First-principles data

HSE run on Ca2GeS4 (#4) finished: computed maximum bandgap in the neighbourhood of the Fermi energy = 3.546 eV, computed HOMO-LUMO gap = 3.546 eV
r²SCAN run on BiAs2S4 (#1), germanium substituting for arsenic (site 4 of 4), 1 in every 8 substituted (remark: doubtful: the result may have an error that comes from the set-up or the analysis) finished: mean dopant-site bond length (CN = 3) = 2.473 Å
DD-r2SCANH run on ordered Li4Zn0.5Cd0.5N2 (#10) finished: median photon energy hν for optical transitions = 5.912 eV
LDA run on Cs3Au2I (#15) (remark: doubtful: it includes the strain energy of another functional's geometry) finished: formation energy from the elements = -0.6 eV per atom
r2SCAN+rVV10+SOC run on Pt2Te3 (#167), lead substituting for platinum, 1 in every 12 substituted finished: N(E) within ~0.4 eV of EF = 0.512 states/eV per atom
vdW-DF2 run on MnP-type NiSi(001) (#62), 13.8 Å thick film finished: E_surf = 1.4 J m⁻²
HSE run on KLiO(001) (#64), 12.8 Å thick film finished: computed E_gap = 3.2 eV
LDA run on Sc10Ga3As3 (#189), titanium substituting for scandium (next to 3 As, 3 Ga and 2 Sc), 10% Ti doping (remark: doubtful: the average over energy may be far from the value at the Fermi level itself, and can even change the other way) finished: N(E) within ~0.4 eV of EF = 0.854 states/eV per atom
optB88-vdW run on Ba6IrPt(11-20) (#148), 7.6 Å thick film finished: N(E) within ~0.2 eV of EF = 0.945 states/eV per atom
GGA-PBEsol run on ordered Hf0.5Zr0.5As0.5P0.5(11-20) (#164), 9.2 Å thick film finished: computed E_gap = 0.0 eV
r²SCAN run on IrPt3 (Pm-3m), (311) surface, 11.7 Å film finished: computed E_gap = 0.0 eV
evGW0@r2SCAN run on SrSnS3 (#63), tellurium substituting for sulfur (5-fold site), 1 in every 18 substituted finished: computed maximum bandgap in the neighbourhood of the Fermi energy = 1.065 eV, computed HOMO-LUMO gap = 1.065 eV
r2SCAN+D3(BJ) run on IrAl3(100) (#136), 16.3 Å thick film finished: E_vac − EF = 4.6 eV
HSE run on Ag3SbTe4 (C2/m), neutral Te vacancy (next to 5 Ag and 1 Sb), 24-atom cell finished: N(E) within ~0.4 eV of EF = 0.374 states/eV per atom
GGA-PBEsol run on RbSeO4F (#2) finished: mean atomic volume = 17 Å^3/atom
HISS run on Ba2Ag4InSn3 (#21), cadmium substituting for tin (5-fold site), 1 in every 9 substituted finished: N(E) within ~0.4 eV of EF = 0.409 states/eV per atom
GGA-PBEsol run on RbAuZnS2 (Cmme), neutral Au-on-S antisite, 30-atom cell, from the pure elements finished: E_f = 3.1 eV
HSE run on Ba3Sr (P-6m2), (11-20) surface, 4.3 Å film (remark: doubtful: it includes the strain energy of another functional's geometry) finished: E_surf = 0.3 J m⁻²
MACE-MPA-0 (machine-learned potential) run on ordered Hf0.5Ti0.5Ni(010) (#11), 5.9 Å thick film finished: E_surf = 1.9 J m⁻²
GGA-PBEsol run on CuAlSeTe (#24), antimony substituting for selenium, 1 in every 8 substituted finished: substitution energy E_sub = 1.7 eV
rMS-RPBEl run on TaNbWMo (F-43m), (110) surface, 6.8 Å film (remark: doubtful: it includes the strain energy of another functional's geometry) finished: E_surf = 3.0 J m⁻²
r2SCAN+D3(BJ) run on SrMg5Bi4 (P-3m1), neutral Bi vacancy (4-fold site), 40-atom cell, from the pure elements (remark: doubtful: it includes the strain energy of another functional's geometry) finished: E_f = 3.3 eV
LDA run on KNa2Au3As2 (R-3m), neutral K vacancy, 32-atom cell, from the pure elements (remark: doubtful: it includes the strain energy of another functional's geometry) finished: E_f = 2.5 eV
r²SCAN run on SnBGe10 (#1), widely separated impurity pair finished: a-axis lattice constant = 8.395 Å, b = 8.331 Å, c-axis length = 8.980 Å, closest separation of the B atom pair = 4.345 Å